compound; symmetry; functional; result
La8GaSn2; C2/m; r²SCAN; "electron occupation of the 4p subshell per gallium atom 2.0; band center ε_4p − EF of occupied Ga states -1.41 eV; electron occupation of the 5s subshell per tin atom 1.3; band center ε_5s − EF of occupied Sn states -7.21 eV; electron occupation of the 5p subshell per tin atom 2.8; band center ε_5p − EF of occupied Sn states -1.99 eV"
Sr10(AsO4)6S; P-3; r²SCAN; "electron occupation of the 4s subshell per arsenic atom 0.5; As 4s-band center vs. VBM (occupied states) -8.70 eV; electron occupation of the 4p subshell per arsenic atom 1.2; As 4p-band center vs. VBM (occupied states) -5.28 eV; electron occupation of the 2p subshell per oxygen atom 5.1; O 2p-band center vs. VBM (occupied states) -2.99 eV"
Gd2Ti2O7; Cmc2_1; r²SCAN; "electron occupation of the 2p subshell per oxygen atom 4.9; O 2p-band center vs. VBM (occupied states) -2.16 eV"
CaFe2Ge3; Cmcm; r²SCAN; "electron occupation of the 3d subshell per iron atom 6.9; band center ε_3d − EF of occupied Fe states -2.63 eV; electron occupation of the 4s subshell per germanium atom 1.5; band center ε_4s − EF of occupied Ge states -9.39 eV; electron occupation of the 4p subshell per germanium atom 3.1; band center ε_4p − EF of occupied Ge states -3.95 eV"
Ta4W; I4/m; r²SCAN; "electron occupation of the 5d subshell per tantalum atom 4.0; band center ε_5d − EF of occupied Ta states -1.90 eV; electron occupation of the 5d subshell per tungsten atom 5.1; band center ε_5d − EF of occupied W states -2.03 eV"
K3Cd2OsO6; C2/m; r²SCAN; "electron occupation of the 3p subshell per potassium atom 5.9; K 3p-band center vs. VBM (occupied states) -13.65 eV; electron occupation of the 4d subshell per cadmium atom 9.9; Cd 4d-band center vs. VBM (occupied states) -7.60 eV; electron occupation of the 5d subshell per osmium atom 5.2; Os 5d-band center vs. VBM (occupied states) -4.07 eV"
Tl2YGaBr6; R3; r2SCAN+rVV10; "electron occupation of the 4p subshell per gallium atom 0.9; electron occupation of the 4p subshell per bromine atom 5.4; Br 4p-band center vs. VBM (occupied states) -2.20 eV"
Tl2CeNpO6; Fm-3m; r2SCAN+U; "electron occupation of the 6s subshell per thallium atom 1.8; Tl 6s-band center vs. VBM (occupied states) -2.86 eV; electron occupation of the 6p subshell per thallium atom 0.5; Tl 6p-band center vs. VBM (occupied states) -2.76 eV; electron occupation of the 5d subshell per cerium atom 1.4; Ce 5d-band center vs. VBM (occupied states) -3.44 eV"
CrU2N3; Immm; r²SCAN; "electron occupation of the 3d subshell per chromium atom 4.5; band center ε_3d − EF of occupied Cr states -2.55 eV; electron occupation of the 6d subshell per uranium atom 1.9; band center ε_6d − EF of occupied U states -3.88 eV; electron occupation of the 5f subshell per uranium atom 2.8; band center ε_5f − EF of occupied U states -1.29 eV"
Tl3CeY2Te6; C2/m; r2SCAN+rVV10; "electron occupation of the 6s subshell per thallium atom 1.9; Tl 6s-band center vs. VBM (occupied states) -5.24 eV; electron occupation of the 6p subshell per thallium atom 1.0; electron occupation of the 5d subshell per cerium atom 1.8; electron occupation of the 4f subshell per cerium atom 1.2; Ce 4f-band center vs. VBM (occupied states) -0.31 eV"
GaZrSe; I4/mmm; r²SCAN; "electron occupation of the 4p subshell per selenium atom 4.5; band center ε_4p − EF of occupied Se states -3.80 eV"
KHgSbBr6; P312; r2SCAN+rVV10; "electron occupation of the 3p subshell per potassium atom 6.0; K 3p-band center vs. VBM (occupied states) -12.46 eV; electron occupation of the 5d subshell per mercury atom 10; Hg 5d-band center vs. VBM (occupied states) -5.87 eV; electron occupation of the 5s subshell per antimony atom 2.0; Sb 5s-band center vs. VBM (occupied states) -7.43 eV"